According to r²SCAN, BiAg$_{2}$Ca$_{8}$ (C2/m) has a lightness (L*) of 79, a CIELAB a* of 5, a color parameter b* of 8 and a CIELAB chroma C* of 10. According to r²SCAN, Cu$_{2}$NiHf$_{3}$ (Cmmm) has a lightness (L*) of 75, a CIELAB a* of 1, a color parameter b* of 5 and a CIELAB chroma C* of 5. At the r2SCAN+rVV10 level, Mo$_{6}$CaTe$_{6}$ (P-6) shows a lightness (L*) of 71, a CIELAB a* of 1, a color parameter b* of -5 and a CIELAB chroma C* of 5. At the r²SCAN level, Al$_{3}$PdTa$_{2}$ (P6$_{3}$/mmc) shows a lightness (L*) of 77, a CIELAB a* of 0.00, a color parameter b* of 0.00 and a CIELAB chroma C* of 0.00. According to r²SCAN, CeCo4B4-type erbium rhodium boride has a lightness (L*) of 77, a CIELAB a* of 3, a color parameter b* of -1 and a CIELAB chroma C* of 3. According to r²SCAN, Pd2InGa (P4/mmm) has a lightness (L*) of 77, a CIELAB a* of 0.00, a color parameter b* of 5 and a CIELAB chroma C* of 5. At the r²SCAN level, LaMg2Ni2 (I4/mmm) shows a lightness (L*) of 82, a CIELAB a* of 3, a color parameter b* of -4 and a CIELAB chroma C* of 5. According to r²SCAN, Cu$_{4}$PdSr$_{2}$Ge$_{3}$ (P-4m2) has a lightness (L*) of 77, a CIELAB a* of 2, a color parameter b* of 3 and a CIELAB chroma C* of 4.